Computed values

* Mn2GeS4 (Pnma): a study of an altermagnet's splitting in HSE06 (with r²SCAN's k-mesh correction) (remark: from a coarse k-mesh) mean AM spin splitting at the HSE06 level 0.021 eV
* KTiF<sub>3</sub> (C2/m): a test of r²SCAN+U's magnetic order (no splitting calculated) mean AM spin splitting at the HSE06 level 0.000 eV
* PbNiO3 (Pnma): a study of an altermagnet's splitting in HSE06 (with r²SCAN+U's k-mesh correction) mean AM spin splitting at the HSE06 level 0.022 eV
* CrVCl<sub>4</sub> (C2/c): a study of an altermagnet's splitting in HSE06 (with r²SCAN+U+rVV10's k-mesh correction) mean AM spin splitting at the HSE06 level 0.034 eV
* K<sub>3</sub>CuMn<sub>2</sub>Te<sub>4</sub> (Cm): a study of an altermagnet's splitting in HSE06 (with r²SCAN's k-mesh correction) (remark: from a coarse k-mesh) mean AM spin splitting at the HSE06 level 0.084 eV
* TbFe3(BO3)4 (R32): a test of r²SCAN+U's magnetic order (no splitting calculated) mean AM spin splitting at the HSE06 level 0.000 eV
* AgCoSeCl (I212121): a study of an altermagnet's splitting in HSE06 (with r²SCAN's k-mesh correction) mean AM spin splitting at the HSE06 level 0.098 eV
* Co<sub>2</sub>(AsO<sub>4</sub>)F (I4<sub>1</sub>/amd): a study of an altermagnet's splitting in HSE06 (with r²SCAN+U's k-mesh correction) mean AM spin splitting at the HSE06 level 0.066 eV
* Cr2ClF5 (Pmn21): a study of an altermagnet's splitting in HSE06 (with r²SCAN+U's k-mesh correction) mean AM spin splitting at the HSE06 level 0.014 eV
* güggenite (Cu<sub>2</sub>MgO<sub>3</sub>): a test of r²SCAN's magnetic order (no splitting calculated) mean AM spin splitting at the HSE06 level 0.000 eV
* ZnFe<sub>3</sub>O<sub>2</sub>(PO<sub>4</sub>)<sub>2</sub> (P2<sub>1</sub>/m): a test of r²SCAN+U's magnetic order (no splitting calculated) mean AM spin splitting at the HSE06 level 0.000 eV
* Mn<sub>3</sub>Fe<sub>2</sub>O<sub>2</sub>F<sub>8</sub> (Pbcn): HSE06 hybrid DFT mean AM spin splitting at the HSE06 level 0.000 eV
* NaPr<sub>2</sub>RuO<sub>6</sub> (P2<sub>1</sub>/c): a study of an altermagnet's splitting in HSE06 (with r²SCAN's k-mesh correction) (remark: from a coarse k-mesh) mean AM spin splitting at the HSE06 level 0.026 eV
* Cs<sub>2</sub>CoPd<sub>2</sub>Se<sub>4</sub> (Fmmm): a test of r²SCAN+rVV10's magnetic order (no splitting calculated) mean AM spin splitting at the HSE06 level 0.000 eV
* BaNiSiO<sub>4</sub> (Pna2<sub>1</sub>): a study of an altermagnet's splitting in HSE06 (with r²SCAN+U's k-mesh correction) (remark: from a coarse k-mesh) mean AM spin splitting at the HSE06 level 0.016 eV
* CuCoSeCl (I212121): a test of r²SCAN's magnetic order (no splitting calculated) mean AM spin splitting at the HSE06 level 0.000 eV